- LiF(100) surface, ligand transfer F* + Htfac → tfac* + HF (tfac = trifluoroacetylacetonate), which hands tfac to a top Li atom (originally bonded to 5 F), 1.18 nm² cell: rev-vdW-DF2//r2SCAN+rVV10 (remark: not checked against measurements; includes a rearrangement after desorption; the ligand ends on another atom) reaction energy of the product desorption step -0.26 eV